Ni3Cu2Ga in Cmmm, +2% uniaxial strain along [001] by MS0 => density of states within about 0.2 eV of the Fermi level 0.584 states/eV per atom
FeNi in Pm-3m by r²SCAN => net moment 1.87 μB per atom [measured: Fe0.5Ni0.5 (alloy, Fm-3m): saturation moment per atom 1.56 μB (single crystal, 300 K, disordered, volume magnetization)]
YbIn2O4 in C2/m, on the lattice of YbFe2O4 by GGA-PBEsol (remark: 4f levels left out) => computed band gap 0.90 eV
Sr4Ga6O12S in I-43m, +2.25% biaxial strain in the (001) plane by r²SCAN => volume 18.9 Å³ per atom
CaCuO2 in Cmmm, -3% biaxial strain in the (010) plane by r²SCAN => longest distance from O to its first shell of neighbours 1.934 Å, strain normal to the (010) plane 1.127 %
SrNi3O4 in Cmmm by r²SCAN => net moment 0.25 μB per atom
platinum (Pt) in R-3m by r²SCAN => density of states within about 0.2 eV of the Fermi level 1.695 states/eV per atom, mean Fermi velocity 3.830 10⁵ m/s
ordered AlP0.5Sb0.5 in I-42d, -0.8% uniaxial strain along [100] by r²SCAN => hole mass (harmonic mean over directions) 0.350 m_e, energy relative to the unstrained cell 0.369 meV/atom, uniaxial stress, positive in tension -0.598 GPa
Fe3Cu in P63/mmc by r2SCAN+rVV10 => density of states within about 0.4 eV of the Fermi level 0.869 states/eV per atom, spin polarisation near the Fermi level -68.58 %, largest spin moment on one atom 2.875 μB
TiCo2P2 in I4/mmm, on the lattice of ZrCo2P2 by r²SCAN => net moment 0.29 μB per atom
ordered Cd0.5Zn0.5Se0.25Te0.75 in P3m1 by MACE-MPA-0 (machine-learned potential) => bulk modulus 40 GPa
AuInGeSe2S2 in C2, +1.6% uniaxial strain along [100] by HSE => computed band gap 1.74 eV